| crystal | symmetry | functional | remark | result |
|---|---|---|---|---|
| NaLa(SeO4)2 | P-1 | r2SCAN meta-GGA | - | average Bader volume of Na 9.6 Å3; average Bader volume of La 17.8 Å3; average Bader volume of Se 8.2 Å3; average Bader volume of O 16.4 Å3 |
| K3MgMn2Cl9 | P-3m1 | r²SCAN+U+rVV10 | - | heat of formation -1.99 eV/atom |
| ZnSeF | C2 | r²SCAN shifted to the HSE06 gap | - | calculated absorption onset relative to the band gap 0.25 eV; direct absorption onset at α = 10 μm⁻¹ 2.97 eV; α_dir(589 nm) 0.00 per μm; theoretical maximum power conversion efficiency of a 0.5 μm thick solar cell from direct absorption 6.8 % |
| Hf3NbN | Pm-3m | r2SCAN meta-GGA | - | C11 265 GPa; C12 123 GPa; C44 114 GPa |
| Sr4MgRh3O12 | Im-3m | r2SCAN meta-GGA | metallic, and in good metals electrons carry most of the heat | bulk modulus divided by modulus of rigidity 2.03; longitudinal sound velocity 6.50 km s⁻¹; transverse elastic wave velocity vt 3.55 km s⁻¹; average speed of sound 3.95 km s⁻¹; Debye characteristic temperature 511 K; theoretical minimum κL 1.4 W/(m·K) |
| Ta6MnAl | Pm-3 | r2SCAN meta-GGA | - | average Ta Bader charge 0.07 e; average Mn Bader charge -0.50 e; average Al Bader charge 0.05 e |
| Ca2Pd4AuAs3 | P-4m2 | r2SCAN meta-GGA | - | total DOS at the Fermi energy calculated with SOC 0.59 per eV per atom |
| HgAuSe | C2/m | r²SCAN+rVV10 | - | in-plane electron effective mass 0.17 m₀; density-of-states mass of conduction electrons 0.26 m₀; CB effective density of states at 300 K 3.4e+18 cm⁻³; ΔE to next CB 0.61 eV; mh* 0.34 m₀; effective hole mass in the layer plane 0.28 m₀ |
| NaBiSnCl6 | P-31c | r²SCAN+rVV10 | - | shortest Bi–Cl bond length 2.72 Å; shortest Na–Cl bond length 2.75 Å; shortest Sn–Cl bond length 2.83 Å |
| Cs2Mn(SO4)F3 | P21/c | r²SCAN+U | - | maximum sphere-projected spin moment 3.27 μ_B; splitting between spin-up and spin-down bands averaged over the top 1 eV of filled states 0.002 eV; average spin splitting in the lowest 1 eV of unoccupied states 0.001 eV; altermagnetic stabilisation energy, min E_other − min EAM 0.0 meV per magnetic atom |
| Sc9InAl2 | P4/mmm | r2SCAN meta-GGA | - | shear modulus 44.8 GPa; E 110 GPa; Poisson ratio 0.22; crystal density 3.55 g/cc; inverse volume compressibility 65.9 GPa; universal anisotropy index A^U 0.22 |
| C2H6ClN5O4 | P-1 | r²SCAN+rVV10 | - | effective electron mass at 24° to the [101] direction 2.0 m₀; effective electron mass at 6° to the [10−1] direction 8.5 m₀; conduction-band effective mass 3° off the ac-plane normal 15 m₀ |
| BaMg2Pd3 | P6/mmm | r2SCAN meta-GGA | - | interband ε2 at 0.5 eV 48; interband ε2 at 0.75 eV 27; interband ε2 at 1 eV 16; interband ε2 at 1.25 eV 20; interband ε2 at 1.5 eV 22; interband ε2 at 2 eV 14 |
| Rh2CuGa | P4/mmm | r2SCAN meta-GGA | - | interband ε2 at 3 eV 14; interband ε2 at 5 eV 5.2 |
| Ce3NpO8 | R-3m | r2SCAN meta-GGA | - | shortest Np–O bond length 2.32 Å; shortest Ce–O bond length 2.35 Å |
| Ta4SiSe8 | F-43m | r2SCAN meta-GGA | - | volume-normalised absorption cross-section of a small spherical particle in water over 400–700 nm 11 μm²/μm³; volume-normalised absorption cross-section of a small spherical particle in water over 700–1350 nm 4.0 μm²/μm³ |
| Ca2PtGe2 | C2/m | r2SCAN meta-GGA | - | B0 72 GPa |
| Ni6AlAs | P4/mmm | r2SCAN meta-GGA | - | free-carrier plasma frequency 1.92 eV; root-mean-square Fermi velocity 1.58 ×10⁵ m/s; interconnect figure of merit ρλ 26.4 ×10⁻¹⁶ Ω m²; min. plasma freq. 1.49 eV; largest principal value of ωp 2.10 eV; ρ × λ (best axis) 22.6 ×10⁻¹⁶ Ω m² |
| SrNiSn | C2/m | r2SCAN meta-GGA | - | unscreened Drude plasma frequency ħω_p 3.21 eV; smallest principal value of unscreened ħω_p 2.10 eV; lowest volume plasmon energy Ep 11.84 eV; −ε′/ε″ (633 nm) 0.13; solar-weighted absorptance of an optically thick sample 48 %; luminous transmittance T_lum for a 10 nm thin film 41 % |
| C20H18Cl4N8Pd2 | P-1 | r²SCAN+rVV10 | - | cell volume per atom 11.0 Å3/atom |
| KLiRuF6 | P312 | r2SCAN meta-GGA | - | occupation n_3p per K atom 6.0; VBM-referenced center of mass of the occupied K 3p partial DOS -12.13 eV; occupation n_4d per Ru atom 5.6; VBM-referenced center of mass of the occupied Ru 4d partial DOS -4.12 eV; occupation n_2p per F atom 5.6; VBM-referenced center of mass of the occupied F 2p partial DOS -4.82 eV |
| Ca2MnO3(PO4) | Cm | r²SCAN+U shifted to the HSE06 gap | - | direct absorption onset at α = 1 μm⁻¹ 3.39 eV; calculated absorption onset relative to the band gap 0.04 eV; direct absorption onset at α = 10 μm⁻¹ 3.99 eV; α_dir(589 nm) 0.00 per μm; theoretical maximum power conversion efficiency of a 0.5 μm thick solar cell from direct absorption 1.7 % |
| Y2Ni | Cmc21 | r2SCAN meta-GGA | - | orbital-resolved DOS at EF for Y 4d (eV⁻¹ per Y atom) 0.99; orbital-resolved DOS at EF for Ni 3d (eV⁻¹ per Ni atom) 0.37 |
| Hf4Mn3Ru | P4/mmm | r2SCAN meta-GGA | - | unscreened Drude plasma frequency ħω_p 3.46 eV; smallest principal value of unscreened ħω_p 2.72 eV; lowest volume plasmon energy Ep 15.51 eV; solar-weighted absorptance of an optically thick sample 46 %; luminous transmittance T_lum for a 10 nm thin film 23 %; hyperbolic window width 0.00 eV |